First-principles data

With r²SCAN+rVV10, we obtain for one gold atom adsorbed on a graphene sheet a shortest adatom–C bond length at the global-minimum site of 2.36 angstrom, a vertical adatom height in the most favourable adsorption site, referenced to the clean surface's outermost atom of 2.49 angstrom, an atoms-in-molecules (AIM) charge at the lowest-energy site of -0.07 e and a magnitude of the Hirshfeld atomic spin population N↑ − N↓ of the adatom at the minimum-energy site of 0.78 μB.